Simulation summary

Compound; Case; Theory; Remark; Result
wurtzite Zn0.67Mg0.33O with Y on 12.5% of the cation sites and compensating vacancies on 6.25% of the cation sites; stress-free, one quasi-random Zn23Mg16Y6O48 cell, single domain; LDA; the same calculation in r2SCAN+rVV10 missed its lab check; d33,f with in-plane substrate clamping, along c 10.59 pm/V
baddeleyite (zirconium oxide); lanthanum replacing zirconium, charge +2, spin 3/2, about C1 symmetry, nucleus: Zr with 7 O at 2.01 to 2.35 Å, 6.66 Å from the atom with the most spin; HSE06; a lower, rearranged state exists; "C_Q(⁹¹Zr) -43.7 MHz; asymmetry parameter η 0.16; ∫(ρ↑ − ρ↓) dV over the atom's Voronoi cell -0.015 electrons; s-orbital spin population in the atom's PAW sphere -0.003 electrons; d-orbital spin population in the atom's PAW sphere -0.012 electrons"